Calculated properties

When AlCo3Pt2 in P2/m (on the lattice of FeCo3Pt2) is calculated with r2SCAN, the largest spin moment on one atom is 1.986 μB.
When Zn4N in Pm-3m is calculated with HSE06, the density of states within about 0.4 eV of the Fermi level is 0.275 states/eV per atom and the highest zone-centre vibration of the computed cell is 406.6 cm⁻¹.
When ScZrMn4 in F-43m, no. 216 is calculated with HSE06, the net moment is 2.18 μB/atom.
When BiAlF6 in R-3, no. 148 (under 16 GPa) is calculated with DD-r2SCANH+SOC, the calculated band gap is 8.04 eV.